Simulation summary

Within PBEsol on HSE06 geometries, a Rh interstitial in m-HfO2 (charge 0, spin 1/2, about C1 symmetry, nucleus: Hf with 7 O at 2.04 to 2.35 Å, 2.9 Å from the atom with the most spin) (remark: hardly checked against measurements for such a metal; this charge is never the stable one; the isotropic part lacks core polarization) is found to have an isotropic hyperfine coupling constant of ¹⁷⁷Hf of -3.29 MHz and a dipolar ¹⁷⁷Hf hyperfine coupling constant T (A∥ = a_iso + 2T) of -0.16 MHz. A Sc–Y defect pair (Sc(Hf)–Y(Hf)) in ordered Hf0.5Zr0.5O2 in No. 7 (polar orthorhombic phase, Hf and Zr in alternate (001) planes, charge -1, spin 1/2, about C1 symmetry, nucleus: Hf with 7 O at 2.08 to 2.23 Å, 3.58 Å from the atom with the most spin) was studied in PBEsol on HSE06 geometries (remark: this charge is never the stable one; the isotropic part lacks core polarization), where its isotropic hyperfine coupling constant of ¹⁷⁷Hf equals -12.2 MHz and its dipolar ¹⁷⁷Hf hyperfine coupling constant T (A∥ = a_iso + 2T) equals -0.16 MHz.